crystal  system  functional  remark  minimum energy thermochemically required for the reaction at 0 K [eV]
the gas-phase dissociative electron attachment e⁻ + Ta(NtBu)Br3 → Ta(NtBu)Br2 + Br⁻  -  ωB97M-V//ωB97X-D3(BJ)  not checked against measurements  0.90
the gas-phase dissociative electron attachment e⁻ + MoCl(CO)2 → Mo(CO)2 + Cl⁻  -  CCSD(T)//ωB97X-D3(BJ)  not checked against measurements; a ground state's spin is unsure  0.78
the gas-phase dissociative ionization e⁻ + ZrCpBr3 → ZrBr3⁺ + Cp + 2 e⁻  -  r²SCAN-D4//ωB97X-D3(BJ)  not checked against measurements  11.64
gas-phase dissociative electron attachment e⁻ + In(OEt)3 → In(OEt)2 + OEt⁻  -  ωB97M-V//ωB97X-D3(BJ)  not checked against measurements  1.37
the gas-phase dissociative ionization e⁻ + NiI2 → NiI + I⁺ + 2 e⁻  -  PBE0-D3(BJ)//ωB97X-D3(BJ)  not checked against measurements; includes a large, rough spin-orbit shift  12.91
electron-impact fragmentation of PO(OH) gas into the cation P(OH)⁺ and the atomic anion O⁻  -  r²SCAN-D4//ωB97X-D3(BJ)  not checked against measurements  14.07
e + SeOCl → O + SeCl+ + 2e (dissociative ionization, gas phase)  -  PBE0-D3(BJ)//ωB97X-D3(BJ)  not checked against measurements  13.22
the gas-phase ion-pair formation e⁻ + SnF3Cl → SnF3⁺ + Cl⁻ + e⁻  -  B2GP-PLYP-D3(BJ)//ωB97X-D3(BJ)  not checked against measurements  10.16
gas-phase ion-pair formation e⁻ + Si(NH2)(NMe2)3 → Si(NH2)(NMe2)2⁺ + NMe2⁻ + e⁻  -  B2GP-PLYP-D3(BJ)//ωB97X-D3(BJ)  not checked against measurements  8.68
gas-phase DEA reaction CH2FCHF2 + e⁻ → CH2FCHF + F⁻  parent molecule: 1,1,2-trifluoroethane  r²SCAN-D4//ωB97X-D3(BJ)  not checked against measurements  1.59
gas-phase dissociative electron attachment e⁻ + ZrCpF3 → ZrF3 + Cp⁻  -  PBE0-D3(BJ)//ωB97X-D3(BJ)  not checked against measurements  2.36
gas-phase dissociative ionization e⁻ + SiH(OMe) → SiH⁺ + OCH3 + 2 e⁻  -  B2GP-PLYP-D3(BJ)//ωB97X-D3(BJ)  not checked against measurements  12.50
the gas-phase dissociative electron attachment e⁻ + In(O)Me → InMe⁻ + O  -  B2GP-PLYP-D3(BJ)//ωB97X-D3(BJ)  not checked against measurements  3.34
gas-phase ion-pair formation e⁻ + GeMeF → GeF⁺ + CH3⁻ + e⁻  -  ωB97M-V//ωB97X-D3(BJ)  not checked against measurements  10.16
gas-phase dissociative electron attachment e⁻ + Sb(OMe) → Sb + OCH3⁻  -  B2GP-PLYP-D3(BJ)//ωB97X-D3(BJ)  not checked against measurements  1.01
gas-phase DEA reaction CHF2CF2 + e⁻ → CHF2CF + F⁻  parent molecule: 1,1,2,2-tetrafluoroethyl radical  CCSD(T)//ωB97X-D3(BJ)  not checked against measurements  1.35